Simulation summary

SiF3 adsorbed on Si-terminated CoSi2(111) by rev-vdW-DF2 -> minimum bond length from adsorbed-species silicon to surface cobalt 2.29 Å, minimum Si-Si bond length between adsorbate and surface 2.92 Å, length of the F–Si bond in the adsorbed state 1.61 Å